First-principles data

monoclinic ReWS4 [Pm, no. 6] was studied in PBE+D3(BJ), where its N(E) within ~0.4 eV of EF equals 0.300 states/eV per atom.
A 2D sheet of ordered ZrPCl0.5Br0.5 was studied in PBEsol, where its E_f equals -1.15 eV/atom.
Sc3LaN [Pm-3m] was studied in WC, where its N(E) within ~0.2 eV of EF equals 1.290 states/eV per atom.
orthorhombic Al3B5N8 [Pmm2, no. 25] (at 3 GPa) was studied in HSE06@PBE, where its calculated VBM–CBM gap equals 4.32 eV.
Within PBEsol, trigonal Al3P2As [P3m1, no. 156] (-2.4% biaxial strain in the (0001) plane) is found to have an ε⊥ (normal to the (0001) plane) of 1.381 %.
Within PBEsol, monoclinic ordered CdSe0.25Te0.75 [C2/m, no. 12] is found to have a calculated VBM–CBM gap of 0.00 eV.
CeB2C2 [P4/mbm] was studied in PBE, where its E_f equals -0.48 eV/atom.
Ru5Rh [C2/m] was studied in PBEsol, where its cell volume per atom equals 13.4 Å³/atom.
rhombohedral ordered Sn0.2Ge0.1Si0.7 [R3m, no. 160] was studied in GFN1-xTB (tight binding), where its lowest Γ-point phonon frequency excluding acoustic modes (imaginary reported as negative) equals 32.53 1/cm.
rhombohedral Hf3Na2Cl8 [R3m, no. 160] (+1.5% biaxial strain in the (11-20) plane) was studied in rev-vdW-DF2 (remark: doubtful: the gap is so narrow that the bands may be inverted), where its average electron effective mass equals 0.72 m_e.
Within rev-vdW-DF2, tetragonal ordered Mg0.25Cd0.25Zn0.5O [P4mm, no. 99] is found to have an E_f of -1.38 eV/atom.
orthorhombic ordered SrHf0.5Zr0.5O3 [Amm2, no. 38] was studied in PET-OMat-S (machine-learned potential), where its cell volume per atom equals 14.4 Å³/atom.
Within r2SCAN+D3(BJ)-ATM, AlS [P63mc] (on the lattice of GaS) is found to have a static k value of 7.3.
Within PBE+D3(BJ), trigonal MoTa4S8 [P-3m1, no. 164] (+0.75% uniaxial strain along [0001]) is found to have a mean transverse strain ε_trans of -0.034 %.
Within SevenNet-0 (machine-learned potential), rhombohedral ordered ZnS0.5Se0.5 [R3m, no. 160] (+2.4% uniaxial strain along [0001]) is found to have a cell volume per atom of 22.1 Å³/atom.
Within PBE, trigonal ordered Mg0.5Zn0.5O [P3m1, no. 156] (P3m1 order with 33% unlike pairs) is found to have a total energy with respect to the P3m1 configuration with 17% unlike-atom pairs of -2.226 meV/atom.